When a surface Cu atom (bonded to 7 Cu, and to O of the adsorbate; level with the adsorbate-free surface's top heavy atom; one of 3 alike) beside the adsorbed product of the step MoO2Cl2 → MoO2Cl* + Cl* on clean Cu(110) surface (at a coverage of 0.93/nm²) is calculated with PBEsol ΔSCF on r²SCAN+rVV10 geometries (remark: its lab check passed, but had no case like this; not fully relaxed in its magnetic state; the product may have lower forms), the Cu 2p3/2 core-level binding energy relative to EF (calibrated against one experimental peak) is 932.50 eV and the Cu 2p3/2 binding energy shift relative to the substrate peak is -0.31 eV.